At the LAK level, HfN3Ta2 (P-6m2) shows a density of states within about 0.4 eV of the Fermi level of 0.343 states/eV per atom. According to PBE, Nb3Mo3C2N4 (P-3m1) has a density of states within about 0.4 eV of the Fermi level of 0.461 states/eV per atom. At the PBEsol level, Co7Ge6Sc4 (Im-3m) ([111] axis strained by +1.6%, remaining dimensions unchanged) shows a density of states within about 0.4 eV of the Fermi level of 0.601 states/eV per atom. According to PBEsol, GaSn11 (Cm) (-2.4% biaxial strain in the (001) plane) has a density of states within about 0.4 eV of the Fermi level of 0.464 states/eV per atom and a mean in-plane stress, positive in tension of -2.075 GPa. According to PBEsol, Co2NiRuSi8 (R3m) has a density of states within about 0.4 eV of the Fermi level of 0.317 states/eV per atom. According to r2SCAN, CrO3S6W2 (Cmmm) has a density of states within about 0.4 eV of the Fermi level of 0.374 states/eV per atom, a spin polarisation near the Fermi level of 39.12 % and a largest spin moment on one atom of 2.811 μB. According to PBEsol, HfNbO8Zr2 (R-3m) (P = 5 GPa) (remark: doubtful) has a density of states within about 0.4 eV of the Fermi level of 0.315 states/eV per atom. At the PBE level, TiSe (Pm-3m) shows a density of states within about 0.4 eV of the Fermi level of 0.654 states/eV per atom. According to SCAN, AgAl6Co3Ni2 (P-3m1) has a density of states within about 0.4 eV of the Fermi level of 0.606 states/eV per atom. At the PBE level, Co3NiSi8 (R-3m) (+1% uniaxial strain along [11-20]) shows a density of states within about 0.4 eV of the Fermi level of 0.280 states/eV per atom, an energy relative to the unstrained cell of 0.753 meV/atom and a uniaxial stress, positive in tension of 1.941 GPa. At the PBE level, HfN6Ti2Zr3 (P-3m1) ([11-20] axis strained by +3%, remaining dimensions unchanged) shows a density of states within about 0.4 eV of the Fermi level of 0.354 states/eV per atom. At the rVV10 level, CuO2Zn (P3m1) shows a density of states within about 0.4 eV of the Fermi level of 0.629 states/eV per atom and a largest spin moment on one atom of 0.001 μB. At the LDA level, NbWMo2S8 (Pmm2) (at 6 GPa) (remark: doubtful) shows a density of states within about 0.4 eV of the Fermi level of 0.233 states/eV per atom. At the PBE level, N2TaV (P-6) (P = 4.5 GPa) shows a density of states within about 0.4 eV of the Fermi level of 0.238 states/eV per atom. According to LDA, Sn2Te8TiZr (P2/m) has a density of states within about 0.4 eV of the Fermi level of 0.579 states/eV per atom. According to PBEsol, Cd13Fe (C2/m) (-1.5% strain applied along the [010] axis) has a density of states within about 0.4 eV of the Fermi level of 0.398 states/eV per atom, a spin polarisation near the Fermi level of -26.03 %, a largest spin moment on one atom of 2.127 μB and a uniaxial stress, positive in tension of -0.522 GPa.